Calculated properties

[r²SCAN] rock-salt yttrium phosphide [Fm-3m, cubic]: first-neighbor distance r(Y–P) = 2.84 Å
[r2SCAN+U] ZnMnSnF6 [P-31c, trigonal]: first-neighbor distance r(Zn–F) = 2.04 Å, first-neighbor distance r(Mn–F) = 2.12 Å, first-neighbor distance r(Sn–F) = 2.42 Å
[r²SCAN] Sc6NiTe2 [P-62m, hexagonal]: first-neighbor distance r(Sc–Ni) = 2.62 Å, first-neighbor distance r(Sc–Te) = 3.03 Å
[r2SCAN+rVV10] HfTi2S6 [P-31m, trigonal]: first-neighbor distance r(Ti–S) = 2.43 Å, first-neighbor distance r(Hf–S) = 2.52 Å
[r²SCAN] RbAuO2 [Cmcm, orthorhombic]: first-neighbor distance r(Au–O) = 2.01 Å, first-neighbor distance r(Rb–O) = 2.82 Å
[r²SCAN] Mg3BN3 (magnesium boron nitride) [P63/m, hexagonal]: first-neighbor distance r(B–N) = 1.50 Å, first-neighbor distance r(Mg–N) = 2.05 Å
[r2SCAN+rVV10] CsEuBr3 (cesium europium bromide) [Pnma, orthorhombic]: first-neighbor distance r(Eu–Br) = 2.97 Å, first-neighbor distance r(Cs–Br) = 3.62 Å
[r²SCAN] Mg3MoO6 [R3, rhombohedral]: first-neighbor distance r(Mo–O) = 1.86 Å, first-neighbor distance r(Mg–O) = 1.99 Å